DFT results

Calculations on aq. H<sub>2</sub>O<sub>2</sub> oxidation of Ge(SiH<sub>3</sub>)(OH)<sub>2</sub>-SiH<sub>3</sub> (Ge-Si bond, SiGe cluster model) (4 further explicit waters, etchant at 1 mol/L, multistep oxidation) with ωB97M-V/SMD//B3LYP-D4 (remark: this method missed its lab check; in ωB97M-V/SMD it lies below a neighboring minimum, so is no barrier from that side) yield a first transition-state Gibbs energy referenced to infinitely separated reactants (silicon–oxygen bond formation and 2 hydrogen transfers, 25 °C) of 73.3 kJ/mol.
Calculations on Si–O scission in Si(OH)<sub>3</sub>-OH(aq) by H<sub>3</sub>PO<sub>4</sub> + H<sub>3</sub>O⁺ (3 further explicit waters, etchant at 1 mol/L, its parts already together, associative path) with r²SCAN-D4/SMD//B3LYP-D4 (remark: this method missed its lab check; in ωB97M-V/SMD it lies below a neighboring minimum, so is no barrier from that side) yield a Gibbs free energy of the first transition state (Si-O bond formation) relative to the separated reactants at 25 °C of 40.8 kJ/mol.
With r²SCAN-D4/SMD//B3LYP-D4, we obtain for aq. H<sub>2</sub>O<sub>2</sub> oxidation of Ge(OH)<sub>2</sub>F-SiH<sub>3</sub> (Ge-Si bond, SiGe cluster model) (3 further explicit waters, etchant at 1 mol/L, multistep oxidation) (remark: this method missed its lab check; no saddle was found, so a constrained structure stands in for it) a Gibbs free energy of the first transition state (Si-O bond formation) relative to the separated reactants at 25 °C of 31.8 kJ/mol.
With LC-ωPBE-D3(BJ)/SMD//B3LYP-D4, we obtain for OH⁻-mediated Si–O bond scission in aqueous SiF<sub>3</sub>-OSi(CH<sub>3</sub>)<sub>3</sub> (a molecular model of a silylated oxide or low-dielectric-constant film) (3 further explicit waters, etchant at 1 mol/L, associative path) (remark: this method missed its lab check; no saddle was found, so a constrained structure stands in for it) a Gibbs energy of activation for TS1 measured from the separated reactants (Si-O formation and H transfer, 25 °C) of 37.9 kJ/mol.